Simulation summary

Sr9Al8SnSi18 in C2/m, close pair
functional: DFT-r2SCAN
minimum Sn–Sn separation: 3.307 Å

Y$_{6}$Pd$_{3}$In$_{22}$Sn$_{2}$ intermetallic in P2, distant dopant pair
functional: DFT-r2SCAN
minimum Sn–Sn separation: 5.568 Å

Hf$_{4}$W$_{2}$Al$_{5}$Sn intermetallic in C2, intermediate pair
functional: DFT-r2SCAN
minimum Sn–Sn separation: 4.568 Å